{"formula": "ordered In₀.₅Ga₀.₅Te", "case": "Pb substituting for In in a sheet, 1-in-9 replacement", "xc": "HSE06", "calculated largest eigenvalue gap in the neighborhood of the Fermi level [eV]": 0.936, "calculated energy gap between occupied and unoccupied states [eV]": 0.506, "net spin magnetisation per cell [μB]": 1, "largest atomic spin magnetic moment [μB]": 0.188}
{"formula": "(100) BaAu₂BiSb surface", "sg": "P4/nmm", "case": "d_slab = 4.9 Å", "xc": "SOGGA", "work function Φ [eV]": 3.3}
{"formula": "(101̄0) Pt₃Cu surface", "sg": "R3̄m", "case": "d_slab = 6.3 Å", "xc": "HSE06", "calculated energy band gap [eV]": 0.0}
{"formula": "FeCoPt₅Ni₃", "sg": "Cm", "xc": "PBEsol", "atomic volume [Å³ per atom]": 13}
{"formula": "Na₉Ag₃Sb₄O₁₆", "sg": "P2", "xc": "HSE06", "atomic volume [Å³ per atom]": 13}
{"formula": "(110) SrAu₂Ge₂ surface", "sg": "P4/nmm", "case": "d_slab = 8.9 Å", "xc": "r2SCAN+SOC", "remark": "doubtful: it includes the strain energy of another functional's geometry", "surface energy per unit area [J/m^2]": 0.8}
{"formula": "(112̄0) Na₂ScO₆I surface", "sg": "R3̄", "case": "d_slab = 8.2 Å", "xc": "PBEsol", "E_vac − E_VBM [eV]": 6.3}
{"formula": "Ag₆InGa₈", "sg": "R3̄", "case": "neutral missing Ga atom (9-fold site), pure-element reservoirs, 30-atom supercell", "xc": "r2SCAN", "remark": "doubtful", "ΔEf [eV]": 0.3}
{"formula": "SrCu2B2O6", "sg": "I4/mcm", "xc": "HSE06", "remark": "not the ground state", "calculated energy gap between occupied and unoccupied states [eV]": 3.360, "largest atomic spin magnetic moment [μB]": 0.708}
{"formula": "NiIn₂", "sg": "Fm3̄m", "xc": "PBEsol", "atomic volume [Å³ per atom]": 19}
{"formula": "CoPt₃", "case": "thin (111)-oriented layer, film thickness ~11 Å", "xc": "PBEsol", "DOS near EF (about ±0.2 eV) [states/eV per atom]": 1.456, "degree of spin polarisation around EF [%]": -40.34, "largest atomic spin magnetic moment [μB]": 2.047}
{"formula": "Cr₂TiW₂N₅", "sg": "P3m1", "case": "C substituting for N (site 1 of 5), 1-in-20 replacement", "xc": "PBEsol", "DOS near EF (about ±0.4 eV) [states/eV per atom]": 0.578, "degree of spin polarisation around EF [%]": 2.84, "net spin magnetisation per cell [μB]": 0.604, "largest atomic spin magnetic moment [μB]": 1.293}
{"formula": "PtTeSe4", "sg": "C2/m", "case": "As substituting for Se (2-fold site), 1 in 24", "xc": "r2SCAN+D3(BJ)", "DOS near EF (about ±0.4 eV) [states/eV per atom]": 0.337}
{"formula": "Sn₂GeSi₄C₃", "sg": "Cm", "xc": "PBEsol", "formation energy per atom [eV per atom]": 0.3}
{"formula": "ScAuAg", "sg": "P4/nmm", "xc": "r2SCAN", "DOS near EF (about ±0.2 eV) [states/eV per atom]": 0.316}
{"formula": "(100) Zr₂ZnIn surface", "sg": "I4/mmm", "case": "d_slab = 6.5 Å", "xc": "BEEF-vdW", "work function Φ [eV]": 3.9}